First-principles data

A P dopant on an Al site (P_Al) in α-alumina (space group R-3c, rhombohedral) (in its lowest form at each charge) was studied in hybrid DFT (HSE06) (remark: the supercell may bias an open shell's anisotropy; it may have changed its form; not checked against measurements), where its change in formation energy at -1% strain under uniaxial stress along [100] (charge -1, Fermi level at the valence band top) equals 50 meV and its change in formation energy at +1% strain under uniaxial stress along [100] (charge -1, Fermi level at the valence band top) equals -215 meV.